Task: estimate the HSE06 result for a (100)-oriented surface of Y2HfGa2 (space group P4/mbm, tetragonal) (film thickness 14.5 Å).
Answer: density of states within about 0.2 eV of the Fermi level 0.763 states/eV per atom

Q: What does HSE06 give for the (110) surface of Ir8Co (space group I4/mmm) (11.4 Å film)?
A: The density of states within about 0.2 eV of the Fermi level is 0.756 states/eV per atom.

Task: estimate the r2SCAN+SOC result for the (10-10) surface of Mg3Pd2Ag3 (space group P-62m) (6.3 Å film) (remark: doubtful).
Answer: density of states within about 0.2 eV of the Fermi level 0.320 states/eV per atom

Q: What does r2SCAN+D3(BJ)-ATM give for a (11-20)-oriented surface of Sc2AsS (space group R-3m, rhombohedral) (film thickness 5.6 Å)?
A: The density of states within about 0.2 eV of the Fermi level is 0.388 states/eV per atom.

Q: What does HISS give for a (010)-oriented surface of Sr2AgGe2 (space group C2/m, monoclinic) (film thickness 9.3 Å)?
A: The density of states within about 0.2 eV of the Fermi level is 0.427 states/eV per atom.

Q: What does r2SCAN give for a (100)-oriented surface of SrNiAgGe (space group P4/nmm, tetragonal) (film thickness 5.9 Å)?
A: The density of states within about 0.2 eV of the Fermi level is 0.325 states/eV per atom.

Q: What does r2SCAN give for a (001)-oriented surface of ZrPtPd2 (space group Cmcm, orthorhombic) (film thickness 4.6 Å)?
A: The density of states within about 0.2 eV of the Fermi level is 0.610 states/eV per atom.

Task: estimate the MS0 result for a (10-10) film of MgPdGa (about 8 Å thick (on the ordered crystal's own axes)).
Answer: density of states within about 0.2 eV of the Fermi level 0.404 states/eV per atom

Task: estimate the PBEsol result for the (100) surface of Ca6ZnAl (space group I4/mmm) (5.3 Å film) (remark: doubtful).
Answer: density of states within about 0.2 eV of the Fermi level 0.924 states/eV per atom

Q: What does r2SCAN give for a (100)-oriented surface of Co2NiAg (space group I4/mmm, tetragonal) (film thickness 7.1 Å)?
A: The density of states within about 0.2 eV of the Fermi level is 0.824 states/eV per atom, the spin polarisation near the Fermi level is -70.41 % and the largest spin moment on one atom is 2.115 μB.

Q: What does LDA give for a nanosheet of NbMoS2Se2 (space group C2/m, monoclinic) (1 ML)?
A: The density of states within about 0.2 eV of the Fermi level is 0.588 states/eV per atom.

Q: What does vdW-DF2 give for a (010) thin film of TaIr2 (approx. thickness 12 Å, Au instead of the outermost Ir)?
A: The density of states within about 0.2 eV of the Fermi level is 0.622 states/eV per atom.

Task: estimate the OFR2 result for Y3Au4Ga2 (space group C2/m).
Answer: density of states within about 0.2 eV of the Fermi level 0.504 states/eV per atom

Task: estimate the PBEsol result for the (311) surface of L12 Ni3Ge (space group Pm-3m) (6.4 Å film).
Answer: density of states within about 0.2 eV of the Fermi level 1.127 states/eV per atom

Task: estimate the HSE06 result for a (110)-oriented surface of TaCuZn2 (space group P4/mmm, tetragonal) (film thickness 5.9 Å).
Answer: density of states within about 0.2 eV of the Fermi level 0.384 states/eV per atom

Task: estimate the r2SCAN result for a (110)-oriented surface of Pt3AgGa2 (space group P4/mmm, tetragonal) (film thickness 4.0 Å).
Answer: density of states within about 0.2 eV of the Fermi level 0.300 states/eV per atom

Q: What does MS-B86bl give for a (110)-oriented surface of RuPt3 (space group P4/mmm, tetragonal) (film thickness 9.7 Å) (remark: doubtful)?
A: The density of states within about 0.2 eV of the Fermi level is 1.241 states/eV per atom.

Q: What does HSE06 give for a (001)-oriented surface of YAl (space group Cmcm, orthorhombic) (film thickness 11.0 Å)?
A: The density of states within about 0.2 eV of the Fermi level is 0.616 states/eV per atom.

Q: What does PBEsol give for the (110) surface of V2NbTa2C5 (space group I4/mmm) (6.5 Å film)?
A: The density of states within about 0.2 eV of the Fermi level is 0.501 states/eV per atom.

Q: What does r2SCAN give for the (100) surface of CrCo5 (space group C2/m) (11.0 Å film) (remark: doubtful)?
A: The density of states within about 0.2 eV of the Fermi level is 0.896 states/eV per atom, the spin polarisation near the Fermi level is -40.93 % and the largest spin moment on one atom is 2.994 μB.

Q: What does v2-sregTM give for a (11-20)-oriented surface of MgSc2O (space group R3m, rhombohedral) (film thickness 4.8 Å)?
A: The density of states within about 0.2 eV of the Fermi level is 1.221 states/eV per atom.

Task: estimate the HISS result for a (11-20)-oriented surface of MgTi5 (space group P-6m2, hexagonal) (film thickness 7.3 Å).
Answer: density of states within about 0.2 eV of the Fermi level 0.566 states/eV per atom

Task: estimate the SG4 result for a (010)-oriented surface of Nb5Mo (space group Cmmm, orthorhombic) (film thickness 13.7 Å).
Answer: density of states within about 0.2 eV of the Fermi level 1.161 states/eV per atom

Q: What does r2SCAN+SOC give for a (010)-oriented surface of SrAg2InGa (space group Imm2, orthorhombic) (film thickness 6.7 Å)?
A: The density of states within about 0.2 eV of the Fermi level is 0.429 states/eV per atom.

Task: estimate the rev-vdW-DF2 result for a (11-20)-oriented surface of TiZnGa (space group P-6m2, hexagonal) (film thickness 16.7 Å).
Answer: density of states within about 0.2 eV of the Fermi level 0.544 states/eV per atom

Q: What does PBEsol give for the (001) surface of Fe6CoPd5 (space group Immm) (16.8 Å film)?
A: The density of states within about 0.2 eV of the Fermi level is 0.760 states/eV per atom, the spin polarisation near the Fermi level is -62.78 % and the largest spin moment on one atom is 3.048 μB.

Q: What does optB88-vdW give for a (010)-oriented surface of SrLaIr2Ge4 (space group Amm2, orthorhombic) (film thickness 6.6 Å)?
A: The density of states within about 0.2 eV of the Fermi level is 0.691 states/eV per atom.

Q: What does r2SCAN give for ZrNbMn2 (space group Fm-3m, cubic)?
A: The density of states within about 0.2 eV of the Fermi level is 0.628 states/eV per atom, the mean Fermi velocity is 4.603 10⁵ m/s, the spin polarisation near the Fermi level is -52.25 % and the largest spin moment on one atom is 0.660 μB.

Q: What does PBEsol give for a (11-20)-oriented surface of 4H-Ag (film thickness 8.6 Å) (remark: doubtful)?
A: The density of states within about 0.2 eV of the Fermi level is 0.146 states/eV per atom.

Task: estimate the PBEsol+SOC result for a (001) film of Ti2Nb (about 13 Å thick, with Ta for the outermost Ti).
Answer: density of states within about 0.2 eV of the Fermi level 1.332 states/eV per atom

Q: What does HISS give for a (100) thin film of TiPd2Sn (film thickness ca. 8 Å, Miller indices {110} referred to the underlying tetragonal lattice)?
A: The density of states within about 0.2 eV of the Fermi level is 0.670 states/eV per atom.

Q: What does r2SCAN give for AuIn2SnBi (space group P3m1)?
A: The density of states within about 0.2 eV of the Fermi level is 0.446 states/eV per atom.